NaHf$_{2}$Ta$_{2}$Al$_{13}$Si in P4/nmm by r2SCAN -> mass density 5.83 g cm⁻³, cohesive energy 4.62 eV per atom, electronic DOS g(E$_{F}$) 0.173 per eV per atom
Sc$_{6}$UN$_{8}$(3 1 1) slab in Fm$\bar{3}$m by r2SCAN -> E$_{surf}$ 1.78 J/m2
LiLa$_{2}$CoO$_{6}$ in R$\bar{3}$ by r2SCAN -> maximum local magnetic moment 1.41 μB, spontaneous magnetization 0.21 T, lowest energy among non-FM spin configurations, referenced to FM 9 meV per magnetic atom
CaYSc$_{2}$Si$_{2}$S$_{2}$ in Pmmn by r2SCAN -> net spin moment 0.00 μB per atom
LiTiTa$_{3}$N$_{5}$(1 0 1) slab in Pmm2 by r2SCAN -> E$_{surf}$ 2.20 J/m2
Be$_{4}$Se$_{3}$S in P6$_{3}$mc by HSE06 -> net spin moment 0.00 μB per atom
Rb$_{5}$CuO$_{3}$ in Immm by r2SCAN+rVV10 -> net spin moment 0.00 μB per atom
LiSrLaTeO6 in Pc, (10-1) surface by r2SCAN -> E$_{surf}$ 0.97 J/m2
AgMgZnAlTe$_{4}$ in Pc by r2SCAN+rVV10 -> shear modulus G 17 GPa, tensile modulus 45 GPa
YScO$_{3}$(1 1 2) slab in Pnma, against: SiC by HSE06, as a correction to r2SCAN -> ionisation energy calculated with HSE06 7.44 eV, EA (HSE06) 1.07 eV
TlCd$_{2}$InO$_{2}$(OH)$_{4}$F$_{2}$ in P1 by HSE06+D3 -> net spin moment 0.00 μB per atom
GaNb4Se8 in F-43m by r2SCAN (remark: the magnetic order is undecided) -> maximum local magnetic moment 0.13 μB, spontaneous magnetization 0.03 T, lowest energy among non-FM spin configurations, referenced to FM 2 meV per magnetic atom